When the O interstitial ($\mathrm{O_{i}}$) in LiAl$_3$ (Pm$\bar{3}$m, No. 221) is calculated with RPBE + defect scattering theory (remark: not checked against measurements), the Δρ$_0$/c in the dilute limit is 7.02 μΩ cm per at.%.
When the initially clean, siloxane-terminated α-quartz SiO$_2$(0001) surface after adsorption of 7.0 HCl molecules per nm² (1.44 nm² surface cell) is calculated with r²SCAN+rVV10 (remark: a rebuilt layer, which a real surface needn't reach), the average Bader charge, before surface modification, on surface O atoms that receive 1 added H is -1.67 e, the mean QTAIM (Bader) atomic charge of surface O in the modified surface, 1 added H attached is -1.47 e, the mean d(O–Si) of intact back bonds, pre-modification, surface O receiving 1 added H is 1.609 angstrom and the ⟨d(O–Si)⟩ of the intact back bonds after modification for surface O bonded to 1 of the added H atoms is 1.605 angstrom.
When Ag-site Cd at the (111) ISF in Ag (Fm$\bar{3}$m, No. 225) is calculated with r²SCAN (VASP) (remark: not checked against measurements), the ΔE$_{seg}$ (site adjacent to the fault plane, nearest position, negative = segregation favored) is -0.011 eV.
When Al-site Rh at the (111) ISF in Al (Fm$\bar{3}$m, No. 225) is calculated with r²SCAN (VASP) (remark: not checked against measurements; the reference site may not be converged), the ΔE$_{seg}$ (site adjacent to the fault plane, nearest position, negative = segregation favored) is 0.075 eV and the segregation energy at the lowest-energy site near the fault (negative = bound) is -0.060 eV.
We ran r²SCAN on the F–H complex ($\mathrm{F_{O}}$–$\mathrm{H_{i}}$) in ZrHfO$_4$ (Pc, No. 7) (polar orthorhombic phase, Hf and Zr in alternate (001) planes, charge -2, at a 3-fold site of O, C1 symmetry, local vibrational mode: the 2nd highest of 3) and found that its Δω$_{harm}$ (H→D at the defect) is -358.5 cm-1 and its ratio of harmonic wavenumbers before and after replacing the H atom in the defect with deuterium is 1.385.
When random substitution of cobalt by silicon in Co (P6$_3$/mmc, No. 194) (concentration of 6.2 per 100 lattice sites, magnetic moments initialized parallel) is calculated with r²SCAN on PBEsol geometries (remark: this functional tends to overestimate metals' moments), the DOS at E$_F$ is 0.76 states/(eV atom).
When an O atom (bonded to 2 In, 1 Ga and 1 Zn; 3.77 Å from the defect) at an O vacancy (charge +2; the missing O was bonded to 2 In, 1 Ga and 1 Zn; nearest metals In at 2.3 Å, Zn at 2.4 Å, In at 2.5 Å, Ga at 2.8 Å and Zn at 3.3 Å) in amorphous InGaZnO4 is calculated with HSE06 on r²SCAN geometries (remark: such values missed their lab check; a learned potential made the glass), the ¹⁷O quadrupole coupling constant (C_Q) is 1.60 MHz.
When a surface Hf atom (bonded to H and 6 O; 1.3 Å below the adsorbate-free surface's top heavy atom) beside reacted SiH3(NiPr2) (split into C6H16NSi (on O) and H (on Hf)) on clean monoclinic HfO$_2$($\bar{1}$11) surface (adsorbed at an areal density of 0.76/nm²) is calculated with r²SCAN+rVV10 (remark: other products may be lower), the r(Hf-H) is 1.95 angstrom, the shortest Hf-O bond distance is 2.05 angstrom and the longest Hf–O bond is 2.24 angstrom.